Simulation summary

amorphous Ge46As16Se38 was studied in r2SCAN with HSE06's shift (remark: a learned potential made the glass), where its n (λ = 1550 nm) equals 3.897.

Within DFT (r2SCAN), a-Si<sub>0.58</sub>Sr<sub>0.28</sub>Y<sub>0.14</sub>O<sub>0.895</sub>N<sub>0.503</sub> (remark: a learned potential made the glass) is found to have a theoretical E<sub>gap</sub> (incl. tail states) of 3.34 eV.

a-(ZnO)<sub>0.889</sub>(Ga<sub>2</sub>O<sub>3</sub>)<sub>0.111</sub> was studied in r2SCAN+rVV10 (remark: a learned potential made the glass), where its mass density equals 5.373 g cm⁻³, its E-modulus equals 88.3 GPa, its average coordination number of the cations equals 4.10, its mean bond length equals 1.953 Å and its formation energy per atom equals -1.64 eV atom⁻¹.

Within r2SCAN+rVV10, a-ZnO–SnO<sub>2</sub> (71 mol% ZnO, 29 mol% SnO<sub>2</sub>) (remark: a learned potential made the glass) is found to have a mass density of 6.099 g cm⁻³, an E-modulus of 109 GPa, an average coordination number of the cations of 4.75, a mean bond length of 2.021 Å and a formation energy per atom of -1.64 eV atom⁻¹.

a-Ge<sub>21</sub>As<sub>9</sub>Te<sub>9</sub>Se<sub>61</sub> (at.%) was studied in r2SCAN with HSE06's shift (remark: a learned potential made the glass; this method failed a lab check: Tauc gap, between like materials), where its theoretical band gap energy by the Tauc method equals 1.52 eV.

Within a learned potential, a-Ge<sub>14</sub>Sb<sub>25</sub>Te<sub>12.8</sub>Se<sub>48.2</sub> (at.%) is found to have a mass density of 4.926 g cm⁻³, an atomic number density of 31.22 atoms/nm³ and a ⟨r⟩ of 2.684.

a-Sn<sub>6</sub>Ge<sub>20</sub>Sb<sub>31</sub>Te<sub>43</sub> (at.%) was studied in r2SCAN with HSE06's shift (remark: a learned potential made the glass; this method failed a lab check: Tauc gap, between like materials), where its theoretical band gap energy by the Tauc method equals 0.374 eV.

amorphous Ta36Zr28Y20Sc16 oxide was studied in DFT (r2SCAN) (remark: a learned potential made the glass), where its static dielectric constant ε<sub>0</sub> equals 21.0.

a-Ge<sub>12.5</sub>Sb<sub>25</sub>Se<sub>34.4</sub>S<sub>28.1</sub> (at.%) was studied in hybrid DFT (HSE06) (remark: a learned potential made the glass), where its theoretical E<sub>g</sub> excluding tail states equals 2.44 eV.

a-(HfO<sub>2</sub>)<sub>0.578</sub>(TiO<sub>2</sub>)<sub>0.353</sub>(Ta<sub>2</sub>O<sub>5</sub>)<sub>0.07</sub> was studied in r2SCAN with HSE06's shift (remark: a learned potential made the glass), where its theoretical band gap energy by the Tauc method equals 4.35 eV and its n (λ = 633 nm) equals 2.224.

a-(Al<sub>2</sub>O<sub>3</sub>)<sub>0.37</sub>(HfO<sub>2</sub>)<sub>0.438</sub>(ZrO<sub>2</sub>)<sub>0.192</sub> was studied in r2SCAN+rVV10 (remark: a learned potential made the glass), where its mass density equals 5.875 g cm⁻³, its E-modulus equals 148 GPa, its average coordination number of the cations equals 5.42, its mean bond length equals 1.977 Å and its formation energy per atom equals -3.45 eV atom⁻¹.

Within DFT (r2SCAN), amorphous Si61B29Na10 oxide (remark: a learned potential made the glass) is found to have a static dielectric constant ε<sub>0</sub> of 4.44.

Within DFT (r2SCAN), amorphous Y55Si38Al7 oxide (remark: a learned potential made the glass) is found to have a static dielectric constant ε<sub>0</sub> of 11.5.

Within DFT (r2SCAN), a-(SrO)<sub>0.581</sub>(Al<sub>2</sub>O<sub>3</sub>)<sub>0.163</sub>(SiO<sub>2</sub>)<sub>0.256</sub> (remark: a learned potential made the glass) is found to have a formation energy per atom of -3.179 eV atom⁻¹.

amorphous Sb32Ge25S30Te13 was studied in r2SCAN with HSE06's shift (remark: a learned potential made the glass), where its n (λ = 1550 nm) equals 4.316.

a-Al<sub>0.55</sub>Si<sub>0.45</sub>O<sub>1.089</sub>N<sub>0.424</sub> was studied in DFT (r2SCAN) (remark: a learned potential made the glass), where its static dielectric constant ε<sub>0</sub> equals 7.54.

amorphous In46Zn35W19 oxide was studied in r2SCAN with HSE06's shift (remark: a learned potential made the glass), where its theoretical band gap energy by the Tauc method equals 3.15 eV and its n (λ = 633 nm) equals 2.090.

Within r2SCAN with HSE06's shift, amorphous La41Zr27Si23Y9 oxynitride with 26% N (remark: a learned potential made the glass) is found to have a theoretical band gap energy by the Tauc method of 3.87 eV and a n (λ = 633 nm) of 2.150.

Within r2SCAN with HSE06's shift, amorphous Sn60Al40 oxide (remark: a learned potential made the glass) is found to have a theoretical band gap energy by the Tauc method of 2.99 eV and a n (λ = 633 nm) of 1.934.

Within r2SCAN+rVV10, a-Sb<sub>50</sub>S<sub>50</sub> (remark: a learned potential made the glass) is found to have a mass density of 4.469 g cm⁻³, an E-modulus of 21.6 GPa, a ⟨CN⟩ of 2.57, a mean bond length of 2.577 Å and a formation energy per atom of -0.143 eV atom⁻¹.

Within r2SCAN with HSE06's shift, a-Ga<sub>10</sub>Ge<sub>14</sub>Si<sub>12</sub>Se<sub>64</sub> (at.%) (remark: a learned potential made the glass) is found to have a n (λ = 1550 nm) of 2.336.

Within r2SCAN with HSE06's shift, a-Ge<sub>12</sub>As<sub>17</sub>Sb<sub>27</sub>Se<sub>44</sub> (at.%) (remark: a learned potential made the glass; this method failed a lab check: Tauc gap, between like materials) is found to have a theoretical band gap energy by the Tauc method of 1.03 eV.

Within r2SCAN with HSE06's shift, a-Ge<sub>26</sub>Si<sub>23</sub>Te<sub>51</sub> (at.%) (remark: a learned potential made the glass) is found to have a n (λ = 1550 nm) of 3.971.

Within DFT (r2SCAN), a-Si<sub>0.91</sub>Al<sub>0.09</sub>O<sub>0.325</sub>N<sub>1.087</sub> (remark: a learned potential made the glass) is found to have a static dielectric constant ε<sub>0</sub> of 7.94.

amorphous Sb22Si8Te63S7 was studied in DFT (r2SCAN) (remark: a learned potential made the glass), where its static dielectric constant ε<sub>0</sub> equals 30.3.

a-(Bi<sub>2</sub>O<sub>3</sub>)<sub>0.5</sub>(Ta<sub>2</sub>O<sub>5</sub>)<sub>0.5</sub> was studied in r2SCAN with HSE06's shift (remark: a learned potential made the glass), where its theoretical band gap energy by the Tauc method equals 4.06 eV and its n (λ = 633 nm) equals 2.242.

Within DFT (r2SCAN), a-(Ta<sub>2</sub>O<sub>5</sub>)<sub>0.562</sub>(WO<sub>3</sub>)<sub>0.312</sub>(TiO<sub>2</sub>)<sub>0.125</sub> (remark: a learned potential made the glass) is found to have a static dielectric constant ε<sub>0</sub> of 18.9.

amorphous Nb35Al7Te58 oxide was studied in DFT (r2SCAN) (remark: a learned potential made the glass), where its static dielectric constant ε<sub>0</sub> equals 23.6.

a-(ZrO<sub>2</sub>)<sub>0.464</sub>(La<sub>2</sub>O<sub>3</sub>)<sub>0.19</sub>(TiO<sub>2</sub>)<sub>0.345</sub> was studied in r2SCAN with HSE06's shift (remark: a learned potential made the glass), where its theoretical band gap energy by the Tauc method equals 4.58 eV and its n (λ = 633 nm) equals 2.166.

a-(SiO<sub>2</sub>)<sub>0.67</sub>(MgO)<sub>0.33</sub> was studied in hybrid DFT (HSE06) (remark: a learned potential made the glass), where its theoretical E<sub>gap</sub> (incl. tail states) equals 5.32 eV.

a-Zr<sub>0.92</sub>Hf<sub>0.08</sub>O<sub>1.769</sub>N<sub>0.154</sub> was studied in r2SCAN+rVV10 (remark: a learned potential made the glass), where its mass density equals 5.936 g cm⁻³, its E-modulus equals 144 GPa, its average coordination number of the cations equals 6.50, its mean bond length equals 2.143 Å and its formation energy per atom equals -3.49 eV atom⁻¹.

a-(Al<sub>2</sub>O<sub>3</sub>)<sub>0.235</sub>(GeO<sub>2</sub>)<sub>0.432</sub>(HfO<sub>2</sub>)<sub>0.333</sub> was studied in r2SCAN+rVV10 (remark: a learned potential made the glass), where its mass density equals 5.378 g cm⁻³, its E-modulus equals 110 GPa, its average coordination number of the cations equals 5.05, its mean bond length equals 1.907 Å and its formation energy per atom equals -2.78 eV atom⁻¹.